LaSe₄TbTl₂ (P2/m) by r2SCAN+rVV10 => nearest-neighbour Tb–Se distance 2.89 Å, nearest-neighbour La–Se distance 2.99 Å, nearest-neighbour Tl–Se distance 3.27 Å
MgRh3Ge7 (R-3c) by DFT-r2SCAN => nearest-neighbour Rh–Ge distance 2.51 Å, nearest-neighbour Mg–Rh distance 3.15 Å
CeO₂TeY (I4mm) by DFT-r2SCAN => nearest-neighbour Y–O distance 2.26 Å, nearest-neighbour Ce–O distance 2.34 Å, nearest-neighbour Y–Te distance 3.48 Å
Ge₆₄Ni (R-3m) by DFT-r2SCAN => nearest-neighbour Ni–Ge distance 2.41 Å, dNN(Ge–Ge) 2.45 Å